DFT results

formula; space group; system; method; calculated band gap [eV]
CaRhSn₂; -; (001)-oriented film, about 15 Å thick; HSE06 hybrid DFT; 0.00
Be₃HgZn₂Te₆; #8; -; HSEsol; 1.48